DFT results

Zn4AlPS4 (space group No. 44) by r2SCAN meta-GGA -> net spin moment 0.00 μB/atom